Crystal	Symmetry	Method	Magnetic moment [μB per atom]
Zn5Co8B4	Cmmm, orthorhombic	PBE	0.00